{"compound": "gaseous SiH(NHtBu)2", "system": "name: bis(tert-butylamido)hydridosilicon", "method": "ωB97X-D3(BJ)", "Si-H distance (center to ligand) [Å]": 1.501, "Si-N distance (center to ligand) [Å]": 1.727, "smallest H-Si-N angle [degrees]": 108, "largest H-Si-N angle [degrees]": 113, "N-Si-N angle [degrees]": 107}
{"compound": "amorphous indium gallium oxide with an atomic In:Ga ratio of 1:1", "system": "In atom (bonded to 6 O; 3.98 Å from the defect) at an O vacancy holding one H (charge -1; as H on metal; the missing O was bonded to 4 In; nearest metals In at 2.1 Å, In at 2.3 Å, In at 2.3 Å, In at 2.6 Å and Ga at 3.1 Å)", "method": "HSE06 on r2SCAN geometries", "remark": "such values missed their lab check, which had only other elements; a learned potential made the glass; it may ionize in a larger cell; metals trap two of the electrons, and in HSE06 such forms are almost never as stable as charge +1; the sign means little, as η is near 1", "quadrupole coupling C_Q of ¹¹⁵In [MHz]": -101}